With r2SCAN on r2SCAN+rVV10 geometries, we obtain for a surface Rh atom (bonded to 9 Rh, and to Se of the adsorbate; 0.1 Å above the adsorbate-free surface's top heavy atom) beside reacted H2Se (split into Se (on Rh) and 2 × H (on Rh)) on adsorbate-free Rh(111) (at a coverage of 1.01/nm²) (remark: other products may be lower) a Q_Bader of Rh (ground state) of -0.03 e and a Rh Bader charge (core-hole state, incl. hole charge) of -0.15 e.